DFT results

According to r²SCAN, Ni3BeAlSi (Cmcm) has a ΔHf of -0.54 eV/atom.